{"compound": "Ga3AlNP3", "space_group": "Pmm2", "method": "GGA-PBEsol", "E_form [eV per atom]": -0.43}
{"compound": "Zn4SSe2Te", "space_group": "C222", "method": "GGA-PBEsol", "E_form [eV per atom]": -0.62}
{"compound": "HgTa2O6", "space_group": "P42/mnm", "method": "SevenNet-l3i5 (machine-learned potential)", "E_form [eV per atom]": -2.23}
{"compound": "ScPtNiCu", "space_group": "Pmmm", "method": "rMS-RPBEl", "E_form [eV per atom]": -0.63}
{"compound": "CaSiF6", "space_group": "R-3", "method": "optPBE-vdW", "E_form [eV per atom]": -3.62, "measured": "CaSiF6 (tetragonal): formation enthalpy = -2824 kJ/mol (298.15 K)"}
{"compound": "PbMn2SeTe2", "space_group": "P3m1", "method": "SevenNet-0 (machine-learned potential)", "remark": "not the ground state", "E_form [eV per atom]": -0.24}
{"compound": "CaCuBi", "space_group": "P4/nmm", "method": "PET-OMat-S (machine-learned potential)", "E_form [eV per atom]": -0.44}
{"compound": "BaNi2Si", "space_group": "R3m", "method": "r²SCAN+rVV10", "E_form [eV per atom]": -0.35}
{"compound": "Ti2TaIr", "space_group": "Ama2", "method": "WC", "remark": "doubtful: it includes the strain energy of another functional's geometry", "E_form [eV per atom]": -0.57}
{"compound": "YTiMoIr2", "space_group": "I-4m2", "method": "TM", "E_form [eV per atom]": -0.46}
{"compound": "PtTi", "space_group": "Pnma", "method": "PET-OMAD-S (machine-learned potential)", "E_form [eV per atom]": -0.95}
{"compound": "Ag4In4S6TeSe", "space_group": "P1", "method": "HSE", "remark": "doubtful: it includes the strain energy of another functional's geometry", "E_form [eV per atom]": -0.52}
{"compound": "Ta3Ag", "space_group": "Pm-3n", "method": "SevenNet-0 (machine-learned potential)", "E_form [eV per atom]": 0.24}
{"compound": "NiMnSb2O8", "space_group": "Cmmm", "method": "r²SCAN", "E_form [eV per atom]": -1.65}
{"compound": "AgAlGeO4", "space_group": "I-4", "system": "33% unlike-species pairs, I-4 ordering", "method": "r²SCAN", "E_form [eV per atom]": -1.95}
{"compound": "Cd4Sb2S", "space_group": "I4/mmm", "method": "HSE", "E_form [eV per atom]": 0.03}
{"compound": "In3GaSe3S", "space_group": "R3m", "method": "DFT-LDA", "remark": "doubtful: it includes the strain energy of another functional's geometry", "E_form [eV per atom]": -0.54}
{"compound": "Ru2GeSi", "space_group": "P21", "method": "HSE", "remark": "doubtful: it includes the strain energy of another functional's geometry", "E_form [eV per atom]": -0.65}
{"compound": "CsBiH", "space_group": "C2/m", "method": "PET-MAD-S 1.6 (machine-learned potential)", "E_form [eV per atom]": -0.27}
{"compound": "TaRuP", "space_group": "Pnma", "method": "PET-MAD-S 1.6 (machine-learned potential)", "E_form [eV per atom]": -0.84}
{"compound": "Ti2C", "space_group": "P-3m1", "method": "DFT-LDA", "E_form [eV per atom]": -0.65}
{"compound": "CuSn5Sb4", "space_group": "I4/mmm", "method": "GGA-PBEsol", "E_form [eV per atom]": 0.06}
{"compound": "SrAg2SeTe", "space_group": "P3m1", "method": "GGA-PBEsol", "E_form [eV per atom]": -0.78}
{"compound": "MoMnGe", "space_group": "P-62m", "method": "r²SCAN", "remark": "doubtful: it includes the strain energy of another functional's geometry", "E_form [eV per atom]": -0.02}